substitutional Al at the Ti site in an amorphous HfO₂ stack between TiN(001) electrodes, interface 1, electrode-side interfacial plane, coordination 5 N + 1 O, 8.6×10^13 cm^-2 by r²SCAN (remark: one site in one model; not checked against measurements) -> formation energy at the Fermi level of the electrode, with fcc Al and hcp Ti as reservoirs 1.54 eV